Simulation summary

Q: What does DFT (PBEsol) give for ilmenite-type nickel titanium trioxide (remark: doubtful)?
A: The average electron effective mass is 2.16 mₑ.

Task: estimate the hybrid DFT (HSE06) result for CBr2Te4 [Pna21].
Answer: average electron effective mass 0.58 mₑ